Simulation summary

At the PBEsol level, RuNi$_{2}$Ga$_{3}$ (No. 123) shows a cell volume per atom of 12.4 Å3/atom.
According to PBEsol, SrCaCu$_{2}$As$_{2}$ (No. 164) has an average DOS within approximately ±0.4 eV of the Fermi level of 0.192 states/eV per atom.
At the mTASK level, a (110) thin film of HfPd$_{2}$In (about 10 Å thick, with Al for the outermost In) shows an average DOS within approximately ±0.2 eV of the Fermi level of 0.462 states/eV per atom.
At the HISS level, the neutral O$_\text{i}$ defect in KCr$_{3}$O$_{8}$ (No. 2) (36-atom cell) shows a calculated largest energy gap near the Fermi level of 3.430 eV, a calculated highest occupied to lowest unoccupied eigenvalue gap of 3.430 eV, a total spin magnetic moment of the cell of 9 μB and a maximum atom-resolved spin moment of 2.552 μB.
At the HSE06 level, the (100) facet of Sr$_{4}$Au$_{2}$N (No. 139) (7.6 Å film) shows a calculated energy gap of 0.00 eV.
According to HSE06, the neutral Va$_\text{Y}$ defect (site 2 of 2) in Y$_{3}$RhPd$_{2}$In$_{2}$Sn (No. 8) (27-atom cell, from the pure elements) (remark: doubtful: it includes the strain energy of another functional's geometry) has a formation energy of 3.58 eV.
At the r2SCAN level, vanadium on the tantalum site (next to 7 Mo and 7 Ta) in Ta$_{3}$Mo$_{2}$ (No. 166) (1 in 21) shows a substitutional energy of 0.23 eV.
At the PBEsol level, the (110) surface of Ba3MgAg2 (P4/mmm) (8.6 Å film) shows a calculated energy gap of 0.00 eV.
According to r2SCAN, the In$_\text{Cd}$ defect in ThCd$_{2}$ (No. 191) (8.33% In) has an average DOS within approximately ±0.4 eV of the Fermi level of 0.720 states/eV per atom.
According to r2SCAN, the neutral Va$_\text{K}$ defect in ordered Cs$_{1.5}$K$_{0.5}$S (No. 115) (24-atom cell) has an avg. 1NN radial relaxation around the defect (+ outward, − inward) of 0.210 angstrom and a greatest distance moved by any host atom of 0.220 angstrom.
At the PBEsol level, the (001) surface of NaMoF6 (Fm-3m) (4.2 Å film) shows a CBM depth below vacuum of 5.08 eV.
At the r2SCAN level, a neutral P vacancy (next to 3 Cu) in Sr2NiCuP2 (P-6m2) (24-atom cell, from the pure elements) shows a formation energy of 3.48 eV.